Computed values

1. GaCl₃ at the mono-H-terminated Si(111) surface, one H per topmost Si, non-dissociative adsorption, θ = 0.87 nm⁻²: r2SCAN+rVV10 length of the shortest adsorbate-to-surface Ga-H bond 1.85 Å, largest-magnitude change in Ga-Cl bond length on adsorption (signed) 0.027 Å